With harmonic transition-state theory on RPBE//rev-vdW-DF2, we obtain for the reaction cyclo[CH2CH2CH2CHCHCH]* → chd* + H* on Si-terminated C49-TiSi2(021) (axes a < c < b) (chd: 1,3-cyclohexadiene) a log10 of the reverse rate constant in s⁻¹ at 300 °C, per site at unit coverages of 6.6.

Calculations on the reaction Mo((CH3)3CN)* → Mo* + (CH3)3CN* on Mo(110) with harmonic transition-state theory on r2SCAN+rVV10//rev-vdW-DF2 (remark: the same calculation in rev-vdW-DF2 missed its lab check on barriers; the saddle has no imaginary mode on a rigid slab; the barrier may be far too high, as the path may not begin at the reactant's lowest pose) yield a log10 of the reverse rate constant in s⁻¹ at 300 °C, per site at unit coverages of 6.4.

Calculations on the surface reaction [W(CH3C(CH2)(CH3)N)((CH3)3CN)]_ad → [W((CH3)3CN)]_ad + [CH3C(CH2)(CH3)N]_ad on the (110) facet of W with harmonic transition-state theory on rev-vdW-DF2 (remark: this method missed its lab check on barriers; a bond is so stretched that an adsorbate may be little more than its pieces; a ligand is bound by another atom than usual) yield a log10 of the reverse rate constant in s⁻¹ at 300 °C, per site at unit coverages of 5.2.

With harmonic transition-state theory on RPBE//rev-vdW-DF2, we obtain for the reaction Ir(EtCp)(cod)* → Ir(cyclo[CCH2CH2CHCHCH2CH2CH])(EtCp)* + H* on Ir(111) (cod: 1,5-cyclooctadiene) a log10 of the reverse rate constant in s⁻¹ at 300 °C, per site at unit coverages of -2.5 and a base-10 logarithm of the reactive sticking coefficient at 300 °C of -15.5.

Calculations on SiClI_ads → SiI_ads + Cl_ads on silicon-terminated NbSi2(10-12) with harmonic transition-state theory on RPBE//rev-vdW-DF2 (remark: a pose with a barely broken bond is lower) yield a log10 of the reverse rate constant in s⁻¹ at 300 °C, per site at unit coverages of 2.7.

With harmonic transition-state theory on RPBE//rev-vdW-DF2, we obtain for SiHBr_ads → SiH_ads + Br_ads on silicon-terminated TaSi2(10-12) a log10 of the reverse rate constant in s⁻¹ at 300 °C, per site at unit coverages of 4.6.

With harmonic transition-state theory on rev-vdW-DF2, we obtain for the surface reaction HI* + Cl* → HCl* + I* on the Ru(0001) surface (remark: this method missed its lab check on barriers) a log10 of the reverse rate constant in s⁻¹ at 300 °C, per site at unit coverages of 8.5.

Calculations on CH3CCH* → CH3CC* + H* on the Si-terminated tetragonal MoSi2(112) surface with harmonic transition-state theory on rev-vdW-DF2 (remark: this method missed its lab check on barriers; the surface itself rearranges) yield a log10 of the reverse rate constant in s⁻¹ at 300 °C, per site at unit coverages of 2.8.

Calculations on the dissociation of adsorbed BN into adsorbed B and N on Al-terminated Al3Ti(110) with harmonic transition-state theory on rev-vdW-DF2 (remark: this method missed its lab check on barriers; the surface itself rearranges) yield a log10 of the reverse rate constant in s⁻¹ at 300 °C, per site at unit coverages of 9.2.

Calculations on the surface step NH3* + Cl* → NH2* + HCl* on an Rh(111) slab carrying 4.0 preadsorbed Cl atoms per nm² (slab area 1.01 × 10⁻¹⁴ cm² per cell) with harmonic transition-state theory on r2SCAN+rVV10//rev-vdW-DF2 (remark: the same calculation in rev-vdW-DF2 missed its lab check on clean surfaces' barriers; an adsorbed state may be short-lived; only an estimate, as no saddle converged; the slab's lower magnetic state isn't used) yield a log10 of the reverse rate constant in s⁻¹ at 300 °C, per site at unit coverages of 10.6.

With harmonic transition-state theory on RPBE//rev-vdW-DF2, we obtain for the reaction TaCl5* + AlCl2* → TaCl4* + AlCl3* on Al-terminated Al3Ta(110) (remark: the program warned about an electronic state) a log10 of the reverse rate constant in s⁻¹ at 300 °C, per site at unit coverages of -1.0.

With harmonic transition-state theory on rev-vdW-DF2, we obtain for the reaction WBr5* + SiI3* → WBr4* + SiBrI3* on Si-terminated tetragonal WSi2(112) (remark: this method missed its lab check on barriers; the surface itself rearranges; an adsorbate has partly split; only an estimate, as no saddle converged) a log10 of the reverse rate constant in s⁻¹ at 300 °C, per site at unit coverages of 1.4.

With harmonic transition-state theory on RPBE//rev-vdW-DF2, we obtain for Si3H8* → SiH3SiH2* + SiH3* on the Ni/Si-terminated NiSi(010) surface (b < a < c) (remark: an adsorbate has partly split; a pose with a barely broken bond is lower) a log10 of the reverse rate constant in s⁻¹ at 300 °C, per site at unit coverages of 0.8.

Calculations on AlH(CH3)2* + IrF6* -> AlH(CH3)2F* + IrF5* on Al/Ir-terminated IrAl (110) with harmonic transition-state theory on RPBE//rev-vdW-DF2 (remark: a bond is so stretched that an adsorbate may be little more than its pieces; the barrier may be far too high, as the path may not begin at the reactant's lowest pose; the saddle is mainly another motion than the bond's breaking; further bonds break past the saddle) yield a log10 of the reverse rate constant in s⁻¹ at 300 °C, per site at unit coverages of -18.3.

With harmonic transition-state theory on optB88-vdW//rev-vdW-DF2, we obtain for the reaction Zn(C2H5)2* → Zn(C2H5)* + C2H5* on Cu(111) (remark: the same calculation in rev-vdW-DF2 missed its lab check on barriers; it probably has a faster way to split; no saddle, as the path falls straight to the products; a reactant or product has no intact minimum) a log10 of the reverse rate constant in s⁻¹ at 300 °C, per site at unit coverages of 9.8.